Calculated properties

[r²SCAN+rVV10] boron monophosphide (P-6m2, #187), -3% [1-100] uniaxial strain, lateral dimensions fixed: avg. NN distance r_NN = 1.809 Å, shortest P–neighbor distance in the first coordination shell = 1.809 Å, maximum distance from P to its first-shell neighbors = 1.827 Å
[r²SCAN] lithium copper phosphide Li2CuP (F-43m, #216), at the lattice parameters of Li2CuAs: avg. NN distance r_NN = 2.568 Å, mean distance d_avg of the 8 nearest atoms from the P site = 2.568 Å
[HSE] Zr-Mo-Ir compound Zr3MoIr2 (Cmmm, #65): formation enthalpy = -0.77 eV per atom
[r²SCAN] sodium gallium iodide Na2GaI3 (Immm, #71) (remark: doubtful): conduction-band effective mass = 0.34 m₀
[GGA-PBEsol] cerium iron germanide CeFeGe3 (I4mm, #107), +2% [001] uniaxial strain, lateral dimensions fixed (remark: without LO-TO splitting): ω_max(Γ) = 323 cm-1
[r²SCAN] gallium carbide Ga4C3 (R-3m, #166): cell volume per atom = 12.3 Å3/atom
[TM] KTlAgTaSe4 (I222): conduction-band effective mass = 0.81 m₀
[evGW@r²SCAN] potassium sodium zirconium chloride KNaZrCl6 (I-4, #82): computed bandgap energy = 7.45 eV
[LDA] In3GaSbAs3 (Amm2): formation enthalpy = -0.19 eV per atom
[r²SCAN] ordered AlP0.75As0.25 (R3m, #160), at 8 GPa (remark: without LO-TO splitting): ω_max(Γ) = 506 cm-1
[PET-OMat-S (machine-learned potential)] CuAl2-type CuIn2: cell volume per atom = 20.4 Å3/atom
[HSE] CaLaGaSi (Amm2): cell volume per atom = 26.1 Å3/atom
[r²SCAN] barium silver arsenide Ba2AgAs (R-3m, #166): hole effective mass (harmonic mean over directions) = 1.574 m₀, arithmetic mean of the Voigt and Reuss shear moduli = 12.31 GPa, VRH Young's modulus = 31.12 GPa, elastic stiffness constant C11 = 43.23 GPa, elastic stiffness constant C12 = 13.41 GPa
[r²SCAN] ordered PtS1.75Te0.25 (R3m, #160): elastic stiffness constant C33 = 111.1 GPa, elastic stiffness constant C44 = 28.09 GPa, VRH Poisson's ratio = 0.286, longitudinal acoustic velocity (polycrystalline average) = 3.653 km/s, polycrystalline transverse sound velocity = 1.998 km/s, Debye temperature (elastic) = 237.5 K
[HSE] ordered Ga0.8Al0.2P0.2As0.8 (R3m, #160), -0.75% biaxial strain parallel to (0001) (remark: without LO-TO splitting): ω_max(Γ) = 442 cm-1
[GGA-PBEsol] In2BiSb3Te2 (P1): cell volume per atom = 30.0 Å3/atom
[PET-OMat-S (machine-learned potential)] tetragonal platinous sulfide, +2% strain applied along the [100] axis: strain energy per atom = 3.141 meV atom⁻¹, σ (uniaxial, tension positive) = 2.741 GPa
[r²SCAN] scandium indium aluminum nitride ScInAlN3 (P3m1, #156): lattice constant a = 3.129 Å, lattice parameter c = 7.645 Å, mass density = 5.861 g/cc, avg. NN distance r_NN = 2.178 Å, shortest In–neighbor distance in the first coordination shell = 2.277 Å, maximum distance from In to its first-shell neighbors = 2.311 Å
[RS-DDH] PoGa2S4 (I4/m), +3.6% biaxial strain in the (001) plane: computed E_g (direct) = 2.887 eV
[LDA] AgHg2BS4 (Pmn2_1, #31) (remark: doubtful: it includes the strain energy of another functional's geometry): formation enthalpy = -0.29 eV per atom
[PET-OMat-S (machine-learned potential)] GdSH (P6_3/mmc, #194): arithmetic mean of the Voigt and Reuss shear moduli = 61.18 GPa, VRH Young's modulus = 150.5 GPa, elastic stiffness constant C11 = 187.1 GPa, elastic stiffness constant C12 = 53.80 GPa, elastic stiffness constant C13 = 48.02 GPa, elastic stiffness constant C33 = 163.6 GPa
[EAM (force field)] Ti4CuAg (P4/mmm) (remark: without LO-TO splitting): ω_max(Γ) = 277 cm-1
[vdW-DF-C09] Y-Cu-Pb compound YCuPb5 (P4/mmm, #123): density of states N(E) averaged over approximately E_F ± 0.2 eV = 0.461 states/eV per atom
[optB88-vdW] Sr-Cu-Zn compound SrCu3Zn2 (P6/mmm, #191): formation enthalpy = -0.21 eV per atom
[LDA] palladium thallium chloride PdTl2Cl6 (Fm-3m, #225) (remark: doubtful): hole effective mass (harmonic mean over directions) = 2.009 m₀
[GGA-PBEsol] CrB-type YCo: lowest Γ-point phonon frequency excluding acoustic modes (imaginary reported as negative) = 109.1 cm-1
[LDA] TaTi2C2N (P3m1, #156): formation enthalpy = -1.21 eV per atom
[r²SCAN+SOC] HfSiO4 (I41/amd), +2% biaxial strain in the (100) plane: computed bandgap energy = 5.83 eV; vs measured: unstrained HfSiO4 (amorphous): band gap 6.0 eV
[rSCAN] ordered Zn0.25Cd0.5Hg0.25S (P-42m, #111) (remark: doubtful: it includes the strain energy of another functional's geometry): formation enthalpy = -0.71 eV per atom
[r²SCAN] AgSnSb (F-43m), +2.25% uniaxial strain along [001] (remark: doubtful): lowest Γ-point phonon frequency excluding acoustic modes (imaginary reported as negative) = 23.11 cm-1
[HSE] actinium lanthanum thallium selenide AcLaTl2Se4 (P2/m, #10): formation enthalpy = -1.61 eV per atom
[GGA-PBEsol] dicalcium germanate (Ama2, #40): formation enthalpy = -2.57 eV per atom